| Crystal | Space group | Method | Remark | Result |
|---|---|---|---|---|
| rhombohedral RbK2UCl6 | No. 146 | r²SCAN+U shifted to the HSE06 gap | - | refractive index at long wavelengths 1.60; electronic permittivity 2.56; refractive index at 589 nm 1.63; birefringence at long wavelengths 0.004; birefringence at 589 nm 0.004; Abbe number 21 |
| NbAuBi | I4/mmm | DFT-r2SCAN | - | resistivity times mean free path along worst axis 43.4 ×10⁻¹⁶ Ω m² |
| orthorhombic Li4GeO4 | No. 63 | DFT-r2SCAN | - | energy above hull 0.0 meV/atom; cohesive energy 4.54 eV/atom; density 3.19 g/cm³ |
| monoclinic Tl2Pd2US4 | No. 12 | DFT-r2SCAN | - | nearest neighbours (Pd–S) 2.36 Å; nearest neighbours (U–S) 2.65 Å; nearest neighbours (Tl–Pd) 3.10 Å |
| monoclinic MnNbS5 | No. 11 | r²SCAN+rVV10 | metallic, and in good metals electrons carry most of the heat | bulk over shear modulus 1.39; longitudinal sound speed 4.23 km/s; transverse sound speed 2.56 km/s; mean sound speed 2.83 km/s; Debye temperature 315 K; minimum lattice thermal conductivity 0.73 W/(m K) |
| rhombohedral TlMnSe2 | No. 166 | DFT-r2SCAN | - | field gradient Vzz (Se) 0.08 ×10²¹ V/m²; field gradient's asymmetry (Se) 0.00 |
| tetragonal KNaNdNbO5 | No. 129 | DFT-r2SCAN | - | elastic constant (C11) 190 GPa; elastic constant (C12) 39.6 GPa; elastic constant (C13) 47.5 GPa; elastic constant (C33) 115 GPa; elastic constant (C44) 31.8 GPa; elastic constant (C66) 30.5 GPa |
| trigonal NaRaCuF6 | No. 149 | DFT-r2SCAN | - | electron density of states mass 23 m_e; effective density of conduction states at 300 K 2.7e+21 per cm³; distance to the next conduction band of its spin 0.00 eV; hole mass 40 m_e; hole density of states mass 21 m_e; effective density of valence states at 300 K 2.5e+21 per cm³ |
| orthorhombic Ti3Nb3Sb2 | No. 25 | DFT-r2SCAN | - | net moment 0.00 μB per atom |
| orthorhombic Cr2MnRuN | No. 38 | DFT-r2SCAN | - | mean Bader charge (Cr) 0.92 e; mean Bader charge (Mn) 0.82 e; mean Bader charge (Ru) -1.01 e; mean Bader charge (N) -1.66 e |
| orthorhombic Ti3PtN | No. 74 | DFT-r2SCAN | - | permittivity at 633 nm (ε1) 4.2; permittivity at 633 nm (ε2) 20 |
| monoclinic Sc6Ir2O | No. 14 | DFT-r2SCAN | - | shear modulus 35.3 GPa; Young's modulus 94.3 GPa; Poisson ratio 0.34; density 6.65 g/cm³; hydrostatic bulk modulus 92.7 GPa; universal anisotropy index 0.61 |
| rhombohedral Ba2Mg6ZnIn | No. 166 | DFT-r2SCAN | - | interband ε2 (0.5 eV) 31; interband ε2 (0.75 eV) 49; interband ε2 (1 eV) 46; interband ε2 (1.25 eV) 36; interband ε2 (1.5 eV) 32; interband ε2 (2 eV) 22 |
| orthorhombic Rh3Ge2 | No. 63 | DFT-r2SCAN | - | unscreened plasma energy of free electrons 3.36 eV; least unscreened plasma energy over polarisations 2.37 eV; lowest plasmon 21.29 eV; sunlight absorbed by an opaque piece 44 %; daylight through a 10 nm film 22 %; width of hyperbolic range 0.00 eV |
| rhombohedral PbZn(SeO4)2 | No. 148 | r²SCAN shifted to the HSE06 gap | - | onset of direct absorption at 1 per μm 5.58 eV; calculated onset above band gap 0.45 eV; onset of direct absorption at 10 per μm 6.08 eV; direct absorption at 589 nm 0.00 per μm; efficiency of an ideal solar cell 0.5 μm thick by direct absorption 0.0 % |
| ScMgZrZn | F-43m | DFT-r2SCAN | - | nearest neighbours (Mg–Zr) 2.97 Å; nearest neighbours (Sc–Mg) 2.97 Å; nearest neighbours (Sc–Zn) 2.97 Å |
| TiRuPtZn | F-43m | DFT-r2SCAN | - | absorption of a small sphere in water (400 to 700 nm) 7.8 μm²/μm³; absorption of a small sphere in water (700 to 1350 nm) 3.4 μm²/μm³ |
| tetragonal EuMnRhGe2 | No. 119 | DFT-r2SCAN | - | quadrupole coupling size (Ge) 34.6 MHz; highest NQR line (Ge) 5.55 MHz |
| tetragonal Rh2InSn | No. 123 | DFT-r2SCAN | - | reflectance (450 nm) 48 %; reflectance (550 nm) 51 %; reflectance (633 nm) 49 %; reflectance (650 nm) 48 % |
| orthorhombic La4Sb3O4 | No. 38 | DFT-r2SCAN | - | bulk modulus 72 GPa |
| monoclinic Rb2UGeTe4 | No. 10 | DFT-HSE06 | - | calculated band gap 1.52 eV |
| trigonal KNiInCl6 | No. 149 | DFT-HSE06 | - | calculated least direct gap 4.99 eV |
| orthorhombic La4Rh3Ge | No. 25 | DFT-r2SCAN | - | interband ε2 (0.5 eV) 44; interband ε2 (0.75 eV) 30; interband ε2 (1 eV) 26; interband ε2 (1.25 eV) 26; interband ε2 (1.5 eV) 23; interband ε2 (2 eV) 26 |
| CaPd2P2 | I4/mmm | DFT-r2SCAN | - | mean Bader charge (Ca) 1.43 e; mean Bader charge (Pd) -0.25 e; mean Bader charge (P) -0.47 e |